Within HSE, a neutral Zn-on-Cd antisite (next to 4 S) in Cd2Zn4S5Se [Cm] (36-atom cell, from the pure elements) is found to have a defect formation energy of -0.45 eV. Within r2SCAN+SOC, a neutral Al vacancy in NbAuAl2 [P4/mmm] (32-atom cell, from the pure elements) is found to have a defect formation energy of 2.18 eV. Neutral antisite carbon on the silicon sublattice (C_Si) (site 2 of 6) in SnSi6C [P3m1] (32-atom cell, μ_i = μ_i(pure element)) was studied in GGA-PBEsol, where its defect formation energy equals 1.20 eV. Neutral antisite rhodium on the sulfur sublattice (Rh_S) (site 2 of 4) in kingstonite (Rh3S4) [C2/m] (42-atom cell, S-rich growth conditions) was studied in r²SCAN, where its defect formation energy equals 5.13 eV. Within GGA-PBEsol, a neutral yttrium monovacancy (V_Y) in Y2TiNbGe2 [P-4m2] (24-atom cell, μ_i = μ_i(pure element)) is found to have a defect formation energy of 3.52 eV. A neutral gallium monovacancy (V_Ga) in Ga2TaSbO8 [Cmmm] (24-atom cell, μ_i = μ_i(pure element)) was studied in MACE-MPA-0 (machine-learned potential), where its defect formation energy equals 9.64 eV. Within PET-OMAD-S+D3(BJ) (machine-learned potential), a neutral As interstitial in In5AlAs6 [Pm] (24-atom cell, from the pure elements) is found to have a defect formation energy of 2.48 eV. A neutral Sb vacancy (8-fold site) in Zr3Pt4Sb4 [I-42m] (33-atom cell, from the pure elements) was studied in r²SCAN, where its defect formation energy equals 4.69 eV. Within PET-OMAD-S (machine-learned potential), a neutral sulfur monovacancy (V_S) (site 1 of 2) in TiMo3S2Se6 [P3m1] (48-atom cell, μ_i = μ_i(pure element)) (remark: doubtful: it includes the strain energy of another functional's geometry) is found to have a defect formation energy of 3.39 eV. Within GGA-PBEsol, a neutral zirconium monovacancy (V_Zr) (next to 4 P) in Zr4GeP2 [P2_1/m] (28-atom cell, μ_i = μ_i(pure element)) is found to have a defect formation energy of 3.52 eV. Within r²SCAN, a neutral Al vacancy (site 2 of 4) in GaAl7P8 [P-42m] (64-atom cell, from the pure elements) is found to have a defect formation energy of 5.43 eV. Within r2SCAN-L, a neutral helium interstitial defect (He_i) in Ca5Ga2Al [Fmmm] (32-atom cell, μ_i = μ_i(pure element)) (remark: doubtful: it includes the strain energy of another functional's geometry) is found to have a defect formation energy of 0.51 eV.